Computed values

MoReS₃Se (space group P-6m2), +2% (0001) biaxial strain / DFT-PBE / D(E) averaged from about 0.4 eV below to about 0.4 eV above E_F 0.471 states/eV per atom
Pd₃NiSi₈ (space group Pmmm), constrained to the Co₃NiSi₈ lattice / LDA (VWN) (remark: doubtful: the average over energy may be far from the value at the Fermi level itself, and can even change the other way) / D(E) averaged from about 0.4 eV below to about 0.4 eV above E_F 0.268 states/eV per atom
Ag₇CuNi₄Sn₄ (space group Pm), (010) plane strained biaxially by +2%, remaining dimensions unchanged / DFT-PBE / D(E) averaged from about 0.4 eV below to about 0.4 eV above E_F 0.466 states/eV per atom / elastic strain energy 7.199 meV per atom / mean in-plane stress σ_∥ (positive = tensile) 3.265 GPa
Co4B3 (space group C2/c) / DFT (LDA) / D(E) averaged from about 0.4 eV below to about 0.4 eV above E_F 0.910 states/eV per atom
Nb₇Co₆ μ phase, (0001) plane strained biaxially by +4.5%, remaining dimensions unchanged / DFT-PBE / D(E) averaged from about 0.4 eV below to about 0.4 eV above E_F 1.230 states/eV per atom / elastic strain energy 74.54 meV per atom / mean in-plane stress σ_∥ (positive = tensile) 17.23 GPa
Sn2WMoS8 (space group Pmm2), -4.5% biaxial strain in the (100) plane, other dimensions held / rVV10 / D(E) averaged from about 0.4 eV below to about 0.4 eV above E_F 0.343 states/eV per atom / elastic strain energy 29.92 meV per atom / mean in-plane stress σ_∥ (positive = tensile) -5.778 GPa
La₄BiSb (space group Cmcm) / r²SCAN+SOC / D(E) averaged from about 0.4 eV below to about 0.4 eV above E_F 1.081 states/eV per atom
LiVF₄ (space group I4₁md) / DFT-PBE (remark: doubtful) / D(E) averaged from about 0.4 eV below to about 0.4 eV above E_F 0.498 states/eV per atom / spin polarization P close to the Fermi level 100 %
MoReSn2S8 (space group Pmm2), +0.5% uniaxial strain along [001] / LAK / D(E) averaged from about 0.4 eV below to about 0.4 eV above E_F 0.252 states/eV per atom
NaMnVF6 (space group P42nm), +1% biaxial strain in the (001) plane / DFT (r2SCAN) (remark: doubtful: the run may have ended in a false, metastable or unconverged electronic or spin state) / D(E) averaged from about 0.4 eV below to about 0.4 eV above E_F 0.361 states/eV per atom / spin polarization P close to the Fermi level 100 %
Mn2SiO4 (space group Fd-3m) / DFT-PBEsol (remark: not the ground state; doubtful) / D(E) averaged from about 0.4 eV below to about 0.4 eV above E_F 0.238 states/eV per atom / spin polarization P close to the Fermi level 45.26 %
Co₂Ir (space group I4/mmm), under 5 GPa pressure / PW91 / D(E) averaged from about 0.4 eV below to about 0.4 eV above E_F 1.422 states/eV per atom / maximum local spin moment 1.435 μB